Calculated properties

## Ni₃Au₂Zn₄ [No. 12]
r2SCAN results
bulk resistivity times mean free path along the axis where the product is largest: 13.6 ×10⁻¹⁶ Ω m²

## Zr4NiGe [I422]
r2SCAN results
bulk resistivity times mean free path along the axis where the product is largest: 16.7 ×10⁻¹⁶ Ω m²

## Sc3Al5 [Pnma]
r2SCAN results
bulk resistivity times mean free path along the axis where the product is largest: 27.4 ×10⁻¹⁶ Ω m²

## Ca₂PdCu₃Sn₄ [No. 115]
r2SCAN results
bulk resistivity times mean free path along the axis where the product is largest: 22.4 ×10⁻¹⁶ Ω m²

## La4Mg3In [R-3m]
r2SCAN results
bulk resistivity times mean free path along the axis where the product is largest: 29.7 ×10⁻¹⁶ Ω m²

## Ca₃PdZn [No. 11]
r2SCAN results
bulk resistivity times mean free path along the axis where the product is largest: 27.7 ×10⁻¹⁶ Ω m²

## ThIr5 [P6/mmm]
r2SCAN results
bulk resistivity times mean free path along the axis where the product is largest: 10.6 ×10⁻¹⁶ Ω m²

## Ta3InB2 [P63/mmc]
r2SCAN results
bulk resistivity times mean free path along the axis where the product is largest: 26.4 ×10⁻¹⁶ Ω m²